First-principles data

Within LDA on r2SCAN+rVV10 geometries, a free-standing (101) film of 8 cation layers cut from polar orthorhombic (Pca21) HfO2 (polar axis c, with 3 H2O taken up on each face per 36 Å² cell) (remark: not checked against measurements; includes the effect of the field from its faces' net charge; it may have no barrier to the lower form; only metastable) is found to have a surface excess energy per unit area relative to the parent crystal and gaseous H$_{2}$O at 0 K, averaged over both sides of -0.195 J/m2 and an E$_{rel}$ w.r.t. monoclinic P21/c bulk and H$_{2}$O(g) at 0 K of -6.9 meV per cation.